{"formula": "amorphous ternary oxide containing indium and zinc in a mole ratio of 2 to 1", "case": "H atom (neighbours In at 1.91 Å (which has 5 O), In at 2.02 Å (5 O); nearest O at 2.71 and 2.74 Å) at interstitial H (charge -1; as H on metal; nearest metals In at 1.9 Å, In at 2.0 Å, Zn at 2.9 Å, In at 3.1 Å and In at 3.1 Å)", "xc": "LAK on r²SCAN geometries", "remark": "such values missed their lab check, which had only other elements; a learned potential made the glass; usually not the lowest form at this charge", "²H QCC (C_Q) [MHz]": 0.056, "EFG tensor asymmetry": 0.10}
{"formula": "perovskite BaTiO3:K,Nb with 1 K_Ba and 1 Nb_Ti per 8 formula units", "case": "Cm structure, one quasi-random supercell, no external stress, pseudo-cubic axes a, b, c from shortest to longest", "xc": "PBEsol", "remark": "not checked against measurements", "a-axis length [angstrom]": 3.993, "lattice constant b [angstrom]": 3.993, "c lattice parameter [angstrom]": 3.997, "volume per f.u. [Å3]": 63.72, "average cation–anion–cation bond angle between linked octahedra [degrees]": 172.7, "largest deviation of α, β or γ from 90° [degrees]": 0.2}
{"formula": "surface reaction H2O(ad) → OH(ad) + H(ad) on ethylbenzene-modified Ru(10-15) (1.8 molecules nm⁻²)", "case": "1.69 nm² cell, PhEt: ethylbenzene", "xc": "r²SCAN+rVV10//rev-vdW-DF2", "remark": "the same calculation in rev-vdW-DF2 missed its lab check on clean surfaces' barriers; the clean surface's cell may differ in width", "E_TS(covered) − E_TS(clean), both relative to the gas phase [eV]": 0.43}
{"formula": "gaseous COI2", "case": "name: diiodooxocarbon", "xc": "G0W0@ωB97X-D3(BJ)//ωB97X-D3(BJ)", "vertical ionization energy from occupied level 7 (counted from the HOMO, degenerate levels as one) [eV]": 16.0, "vertical ionization energy from occupied level 8 (counted from the HOMO, degenerate levels as one) [eV]": 18.4}
{"formula": "SiO2(101) (α-cristobalite, 4.9 single silanols/nm²)", "case": "band of the Se-H stretch of SeH bonded to Hf (one mode per cell) at the reacting site after the step O-HfCl3* + H2Se → O-HfCl2(SeH)* + HCl (earlier: HfCl4 binds at O-H and loses Cl as HCl), cell area 1.6 nm²", "xc": "r²SCAN+rVV10", "remark": "the product may have lower forms", "average length of the bonds undergoing the stretching vibration [angstrom]": 1.470, "Cartesian IFC between the bonded atoms in the bond direction [eV/Å²]": 21.0}
{"formula": "wurtzite AlN", "sg": "P63mc", "case": "Zr on Al's site next to a vacancy of Al, charge +1, spin 3/2, about Cs symmetry, nucleus: Al with 4 N at 1.87 to 1.88 Å, 1.87 Å from the atom with the most spin, mean of 2 alike", "xc": "r²SCAN on HSE06 geometries", "remark": "the ground state is unsure; the sign means little, as η is near 1", "²⁷Al C_Q [MHz]": -2.41}
{"formula": "pseudomorphic Si0.5Ge0.5 on Si(001)", "case": "Ge atom (bonded to 2 Si at 2.42 Å and 1 Ge at 2.52 Å; 2.1 Å from the defect's centre; 0.8 Å into the Si0.5Ge0.5 from the interface) at a Ge vacancy (charge -1; spin moment 1 μB; 2.1 Å into the Si0.5Ge0.5 from the interface) in a stack", "xc": "PBEsol ΔSCF on HSE06 geometries", "remark": "atoms' shifts narrowly missed their lab check; one small model of the interface", "initial-state contribution to the Ge 2p core-level shift relative to the same atom without the defect [eV]": -0.55, "final-state component of the Ge 2p CLS vs. the same atom in the defect-free cell [eV]": -0.20}
{"formula": "gallium(III) arsenide", "case": "Sn-vacancy pair (Sn_Ga–V_As), charge +1, spin 1/2, about Cs symmetry, nucleus: As with 4 Ga at 2.44 to 2.48 Å, 2.48 Å from the atom with the most spin, mean of 2 alike", "xc": "PBEsol on HSE06 geometries", "remark": "this charge is never the stable one; the isotropic part lacks core polarization; in a test radical the isotropic part was over 25% off the all-electron value", "Fermi contact hyperfine constant of ⁷⁵As [MHz]": 112, "⁷⁵As anisotropic hyperfine constant b (A∥ = a + 2b) [MHz]": 15.5}
{"formula": "non-crystalline LaAlO3", "case": "one H2 molecule, most stable location in one simulation box, center-to-nearest-atom distance in undisturbed glass: 2.38 Å, shortest contact: H···O 2.18 Å", "xc": "PBE0-D3(BJ) on r²SCAN+rVV10 geometries", "remark": "not checked against measurements; a learned potential made the glass; a lower site may be missing", "dissolution energy (referenced to the free gas, negative if favorable) [eV]": -0.01}
{"formula": "amorphous ternary oxide containing gallium and zinc in a mole ratio of 5 to 1", "case": "O atom (bonded to 3 Ga; 2.26 Å from the defect) at interstitial H (charge -1; as a hydroxyl; nearest metals Ga at 2.2 Å, Zn at 2.5 Å, Ga at 2.5 Å, Ga at 2.7 Å and Ga at 3.1 Å)", "xc": "LAK on r²SCAN geometries", "remark": "such values missed their lab check; a learned potential made the glass; metals trap two of the electrons; includes a lasting rearrangement of the glass", "¹⁷O QCC (C_Q) [MHz]": 4.41}
{"formula": "silicon", "case": "Ga-S pair (Ga_Si–S_Si), total spin moment of 0 μB in the +1 charge state and 1 μB in the 0 charge state", "xc": "HISS", "remark": "this method missed its lab check", "(+1/0) defect level above the top of the valence band [eV]": 1.26, "(+1/0) defect level below the bottom of the conduction band [eV]": 0.16}
{"formula": "one Mo adatom at the A step of Al(111), the step with a square microfacet", "xc": "transition-state theory on RPBE with r²SCAN+rVV10's prefactor", "remark": "the same calculation in r2SCAN+rVV10 missed its lab check on barriers; the adatom is metastable, as it's lower once it enters or rearranges the surface; the prefactor is assumed, and may be tenfold off; only a scale, as the barrier is under 3 kT", "interlayer mass-transport rate per path, exchange mechanism, downward, at 25 °C [s⁻¹]": 3.3e+12, "interlayer mass-transport rate per path, exchange mechanism, downward, at 100 °C [s⁻¹]": 3.4e+12, "interlayer mass-transport rate per path, exchange mechanism, downward, at 250 °C [s⁻¹]": 3.5e+12, "interlayer mass-transport rate per path, exchange mechanism, downward, at 400 °C [s⁻¹]": 3.5e+12}
{"formula": "titanium monosilicide", "sg": "Pnma", "case": "vacancy-assisted Ni migration, on the Si site, paired with a V_Si, axes b < c < a", "xc": "RPBE on r²SCAN geometries", "remark": "the same calculation in r2SCAN missed its lab check; an upper bound", "activation energy of diffusion at a fixed vacancy concentration [eV]": 2.56}
{"formula": "amorphous Ga2O3 (a-Ga2O3)", "case": "O atom (bonded to 3 Ga; 2.88 Å from the defect) at interstitial H (charge -1; as H on metal; nearest metals Ga at 1.5 Å, Ga at 2.6 Å, Ga at 3.4 Å, Ga at 3.4 Å and Ga at 3.5 Å)", "xc": "r²SCAN", "remark": "such values missed their lab check; a learned potential made the glass; usually not the lowest form at this charge", "¹⁷O QCC (C_Q) [MHz]": 4.05, "EFG tensor asymmetry": 0.59}
{"formula": "Ir(CH2CHCH2)(CO)3* → Ir(CH2CHCH2)(CO)2* + CO* on CH2CHCH2/Ir(111) (CH2CHCH2 precoverage = 3.1 nm⁻²)", "case": "surface cell area 1.61 nm²", "xc": "r²SCAN+rVV10//rev-vdW-DF2", "remark": "the same calculation in rev-vdW-DF2 missed its lab check on clean surfaces' barriers; a bond is so stretched that an adsorbate may be little more than its pieces; a ligand is bound by another atom than usual", "intrinsic activation energy of the surface step, from the adsorbed reactant [eV]": 0.14}
{"formula": "Si-doped InSb (F-43m, 9.0×10²⁰ cm⁻³, 6.25% of In sites substituted)", "case": "periodic dopant array, charge state q = 0, cell fixed to the undoped r2SCAN+rVV10 lattice, no SOC", "xc": "HSE06 on r²SCAN geometries", "remark": "not checked against measurements", "zone-folding-corrected Fermi velocity ratio v_F(doped)/v_F(undoped band)": 0.99, "spectral weight of the band crossing E_F after unfolding [%]": 74, "silicon admixture in the band at the Fermi energy [%]": 8.0, "projection of the pristine host band onto the atom the dopant replaces, at the Fermi surface [%]": 3.2}